InAl2GaAs2Sb2 (Cm)
functional: r2SCAN meta-GGA
heat of formation: -0.34 eV atom⁻¹

Y4InTe2S (I4/mmm)
functional: HSE06 hybrid DFT
remark: doubtful: it includes the strain energy of another functional's geometry
heat of formation: -1.41 eV atom⁻¹

Pb4Ni3 (R-3m, #166)
functional: MACE-MPA-0 (machine-learned potential)
heat of formation: 0.11 eV atom⁻¹

Ag2PtSc (P4/mmm, #123)
functional: r²SCAN-L
heat of formation: -0.44 eV atom⁻¹

CdHf4C2As (P-6m2, #187)
functional: RPA@r²SCAN
heat of formation: -0.79 eV atom⁻¹

AuIn4Sb5 (R-3m, #166)
functional: PET-MAD-S 1.6 (machine-learned potential)
heat of formation: -0.03 eV atom⁻¹

MoTi3B4 (R-3m, #166)
functional: RPA@r²SCAN
heat of formation: -0.39 eV atom⁻¹

Cd3Cr (Pm-3m, #221)
functional: DFT (PBEsol)
remark: not the ground state
heat of formation: 0.28 eV atom⁻¹

Pt2BaB2 (I4/mmm, #139)
functional: RPA@r²SCAN
heat of formation: -0.35 eV atom⁻¹

AgCuAuI2Br2 (Aem2)
functional: r²SCAN-L
remark: doubtful: it includes the strain energy of another functional's geometry
heat of formation: -0.32 eV atom⁻¹

WSnSe4 (Cm)
functional: optB88-vdW
remark: doubtful: it includes the strain energy of another functional's geometry
heat of formation: -0.21 eV atom⁻¹

V2FeS6 (C2/m, #12)
functional: RPA@PBEsol
remark: doubtful: it includes the strain energy of another functional's geometry
heat of formation: -0.83 eV atom⁻¹

K2LiSb (Cmcm)
functional: optPBE-vdW
heat of formation: -0.55 eV atom⁻¹

Ni3W (P4/mmm, #123)
functional: DFT-LDA
remark: doubtful: it includes the strain energy of another functional's geometry
heat of formation: 0.03 eV atom⁻¹

MgSnPbSe3 (P21/m, #11)
functional: HSE06 hybrid DFT
heat of formation: -0.74 eV atom⁻¹

Ga2InAg3Se6 (C2/m, #12)
functional: r2SCAN meta-GGA
heat of formation: -0.39 eV atom⁻¹